Calculated properties

Compound	Space group	Theory	CBM effective mass [m0]
Li2RaGeTe2Se2	Fmm2, #42	DFT (PBEsol)	0.35